Calculated properties

monoclinic GeO6Si2 (C2), neutral Ge monovacancy, 36-atom cell | revTPSS | net spin moment of the cell 4 μB | largest spin moment on one atom 0.742 μB
PtAuSn8, (010) film, about 12 Å thick (on the ordered crystal's own axes), with Pb for the outermost Sn | r2SCAN+rVV10+SOC | calculated band gap 0.00 eV
monoclinic O9Pb3Ti2Zr (Pm) | LAK (remark: doubtful: it includes the strain energy of another functional's geometry) | formation energy -2.73 eV per atom
Pd (palladium) | PBE (remark: doubtful) | density of states within about 0.4 eV of the Fermi level 1.602 states/eV per atom
cubic Hg2LaMg (Fm-3m) | PBE | formation energy -0.50 eV per atom
(001)-oriented orthorhombic CuO2Sr surface, 6.0 Å film | optB86b-vdW | density of states within about 0.2 eV of the Fermi level 0.726 states/eV per atom
monoclinic Al4As2Ga2PSb3 (Pm) | LDA | mean electron effective mass 0.12 electron masses
(11-20)-oriented rhombohedral AsIMg2 surface (R3m), 8.8 Å film | PBE | surface energy 0.25 J/m²
monoclinic BRbSe3 (P21/c) | SevenNet-l3i5 (machine-learned potential) | formation energy -0.56 eV per atom
trigonal FH2K9Te3 (P-3m1) | PBEsol | volume 29.1 Å³ per atom
(100)-oriented orthorhombic TiW surface (Cmmm), 6.3 Å film | PBE (remark: doubtful: it includes the strain energy of another functional's geometry) | surface energy 2.75 J/m²
(111)-oriented CaF2-type cobalt disilicide surface, 15.5 Å film | LDA (VWN) | density of states at the Fermi level 0.486 states/eV per atom